Crystal & Symmetry & Case & Theory & Remark & Result \\
\hline
ordered Si0.5Ge0.5 & Pnnm & (001) surface plane, 7.9 Å film, hydrogen-capped & rMS-RPBEl & - & electron affinity 3.1 eV \\
Sr2ZrMnO6 & Fm-3m & - & optB86b-vdW+U & not the ground state & largest spin moment on one atom 2.942 μB \\